Task: estimate the HSE06 result for neutral Nb_Au in tetragonal Au2 Nb1 (space group I4/mmm, #139) (27-atom supercell, Nb-rich conditions) (remark: doubtful: it includes the strain energy of another functional's geometry).
Answer: formation energy -0.1 eV

Q: What does rSCAN give for neutral V_S (6-fold site) in a sheet of S1 Sb2 Te2 (supercell size: 40 atoms, reference: pure elements) (remark: doubtful: it includes the strain energy of another functional's geometry)?
A: The formation energy is 1.3 eV.

Task: estimate the r2SCAN+D3(BJ) result for neutral Oᵢ in orthorhombic Cu1 Ir1 La2 Mg4 (space group Amm2, #38) (supercell size: 24 atoms, reference: pure elements) (remark: doubtful: it includes the strain energy of another functional's geometry).
Answer: formation energy -5.1 eV

Task: estimate the HSE06 result for a neutral In-on-Cu antisite in Y3Cu2In3 (space group P31m) (24-atom cell, from the pure elements) (remark: doubtful: it includes the strain energy of another functional's geometry).
Answer: formation energy 0.0 eV

Task: estimate the r2SCAN+rVV10 result for neutral Se_Bi in beta-KP₂BiSe₆ (supercell size: 40 atoms, reference: pure elements).
Answer: formation energy 2.5 eV

Q: What does MACE-MPA-0 (machine-learned potential) give for neutral Zn_Cd (6-fold site) in orthorhombic Cd3 O8 Sn2 Zn1 (space group Imm2, #44) (supercell size: 28 atoms, reference: pure elements)?
A: The formation energy is -0.7 eV.

Q: What does PBEsol give for neutral Caᵢ in orthorhombic Ba1 Ca1 S3 Zn1 (space group Cmcm, #63) (supercell size: 36 atoms, reference: pure elements)?
A: The formation energy is 1.4 eV.

Task: estimate the r2SCAN+SOC result for neutral Liᵢ in orthorhombic Al1 In4 P4 Sb1 (space group Imm2, #44) (supercell size: 30 atoms, reference: pure elements) (remark: doubtful: it includes the strain energy of another functional's geometry).
Answer: formation energy 0.3 eV

Task: estimate the HSE06 result for a neutral Cu-on-Ni antisite (site 1 of 2) in Ni2CuAl3 (space group P21/m) (24-atom cell, from the pure elements) (remark: doubtful: it includes the strain energy of another functional's geometry).
Answer: formation energy 1.1 eV

Q: What does OFR2 give for neutral Oᵢ in trigonal Sc2 Se3 (space group P3̄1c, #163) (40-atom supercell, Se-rich conditions) (remark: doubtful: it includes the strain energy of another functional's geometry)?
A: The formation energy is -1.5 eV.

Task: estimate the MACE-MPA-0 (machine-learned potential) result for neutral Al_In (site 4 of 4) in monoclinic Al1 In4 P1 Sb4 (space group Cm, #8) (supercell size: 30 atoms, reference: pure elements).
Answer: formation energy -0.1 eV

Task: estimate the HSE06 result for a neutral Ag vacancy (site 2 of 4) in Ag5In2Sn (space group Pmmm) (32-atom cell, from the pure elements) (remark: doubtful: it includes the strain energy of another functional's geometry).
Answer: formation energy 0.2 eV